Computed values

- Sn5CGe4 (space group Imm2, #44): PBEsol cell volume per atom 26 Å3/atom
- rocksalt GdN(001) slab, t_film = 19.7 Å: PBEsol net spin moment 3.5 μ_B/atom
- In4Al4As3PSb4 (space group R3m, #160): r²SCAN (remark: doubtful: it includes the strain energy of another functional's geometry) InAlAsSb–InAlPSb mixing energy (R3m endmembers as reference) 1.056 meV/atom
- PtS2, 2D slab: PBEsol conduction band minimum below the vacuum level 4.6 eV
- cubic NiP2(001) slab (space group Pa-3, #205), t_film = 8.1 Å: WC work function Φ 5.0 eV
- HfTaS2Te2 (space group P2/m, #10), 2D slab, thickness of 3 layers: r2SCAN+D3(BJ) mean density of states in a window of roughly ±0.2 eV centred on EF 0.474 states/eV per atom
- CsCdBr3 (space group P63/mmc), Al substituting for Cd, 1 in 6: LDA (remark: doubtful: it includes the strain energy of another functional's geometry) substitution energy 0.4 eV
- MoS2, P(S) in a sheet, site fraction 1/24: PBEsol a 3.150 Å, separation of the outermost nuclei along the surface normal 3.114 Å, average bond length at the dopant site (3 nearest neighbors) 2.379 Å, areal strain based on area per atom 0.664 %